Computed values

Within r2SCAN, neutral In on the Au site (next to 3 Ag, 6 Au and 2 In) in trigonal Au₃AgIn (space group P3m1) (30-atom supercell, elemental reference states) is found to have a defect formation energy of -0.08 eV. Within PBEsol, the (101̄0) surface of trigonal MnNbP₂ (space group P3̄m1) (film 8.5 angstroms in thickness) is found to have a mean distance to the nearest neighbour of 2.346 Å, a distance between the film's outermost nuclei of 7.712 Å and a shortest distance between two atoms of 2.297 Å. A freestanding sheet of Bi₃SbTe₆ was studied in PBE, where its ionization energy equals 5.27 eV. orthorhombic ordered K₀.₅Na₀.₅Ta₀.₅Nb₀.₅O₃ (space group Pmmm) was studied in PBEsol (remark: doubtful: the cell and its end members may not have kept one structure), where its energy of mixing from K2TaNbO6 and Na2TaNbO6 in the P4/mmm structure equals 0.905 meV/atom. The (110) surface of beta-ZrSi (space group Cmcm) (7.0 Å film) was studied in PBEsol, where its density of states within about 0.2 eV of the Fermi level equals 0.854 states/eV per atom. Within revPBE+D3(BJ), the (0001) surface of K3P (space group P63/mmc) (5.1 Å film) (remark: doubtful: it includes the strain energy of another functional's geometry) is found to have a surface energy of 0.35 J/m2. Within LAK, monoclinic SnGe₂O₆ (space group C2/c) (remark: doubtful: it includes the strain energy of another functional's geometry) is found to have an energy of formation of -1.84 eV/atom. Within r2SCAN, Ge substituting for Ga in chalcopyrite CuGaSe2 (space group I-42d) (1 in 8) (remark: doubtful: it includes the strain energy of another functional's geometry) is found to have a substitution energy of 1.83 eV. Within HSE06@PBE, cubic ordered Zn₀.₇₅Cd₀.₂₅Te (space group P4̄3m) is found to have a theoretical band gap of 1.82 eV. Within PBE, Ga substituting for Cu in a sheet of SnCuO2 (25% Ga) (remark: doubtful: the average over energy may be far from the value at the Fermi level itself, and can even change the other way) is found to have a density of states within about 0.4 eV of the Fermi level of 0.173 states/eV per atom. Within PBEsol, a Fe-for-Cu substitution in tetragonal La₂CuAl₇ (space group P4mm) (substituted fraction x = 1/4) is found to have a density of states within about 0.4 eV of the Fermi level of 0.386 states/eV per atom. The (112̄0) surface of hexagonal ThCd₂ (space group P6/mmm) (film 15.1 angstroms in thickness) was studied in r2SCAN+SOC (remark: doubtful), where its density of states within about 0.2 eV of the Fermi level equals 0.927 states/eV per atom. trigonal Mg₂SnZn₃S₃Se₃ (space group P31m) was studied in PBE+D3(BJ), where its mean electron mass equals 0.49 m_e. Within PBEsol, CrN (space group I4/mmm) is found to have a lattice constant a of 2.884 Å and a lattice constant c of 4.059 Å. A neutral Fe vacancy (next to 12 Fe) in MnFe3 (space group P-6m2) (36-atom cell, Mn-rich) was studied in LDA, where its defect formation energy equals 2.54 eV. triclinic CuC₂N₂S₂ (space group P1̄) was studied in r2SCAN+D3(BJ), where its density of states within about 0.4 eV of the Fermi level equals 0.246 states/eV per atom.